Simulation summary

r2SCAN predicts that the rubidium sodium vanadium oxide RbNa2VO4 in No. 121 has an avg. Bader vol. (Rb) of 24.7 Å3, an avg. Bader vol. (Na) of 9.2 Å3, an avg. Bader vol. (V) of 7.6 Å3 and an avg. Bader vol. (O) of 18.6 Å3.
r²SCAN+rVV10 gives La6As2TeSe3 in C2/m an avg. Bader vol. (La) of 23.6 Å3, an avg. Bader vol. (As) of 35.3 Å3, an avg. Bader vol. (Te) of 40.0 Å3 and an avg. Bader vol. (Se) of 33.9 Å3.
r2SCAN gives the barium platinum phosphide BaPtP2 in No. 10 an avg. Bader vol. (Ba) of 26.4 Å3, an avg. Bader vol. (Pt) of 24.0 Å3 and an avg. Bader vol. (P) of 21.7 Å3.
r2SCAN gives YRh2Zn10 intermetallic in No. 69 an avg. Bader vol. (Y) of 15.8 Å3, an avg. Bader vol. (Rh) of 17.9 Å3 and an avg. Bader vol. (Zn) of 14.9 Å3.